Crystal & Space group & Case & Method & Formation energy before geometry optimization [eV] & Change in total magnetic moment [μ_B] \\
\hline
Mg$_{2}$Cu$_{3}$SbO$_{6}$ & R$\bar{3}$c & neutral magnesium vacancy, Mg-rich limit & r2SCAN & 7.56 & 2 \\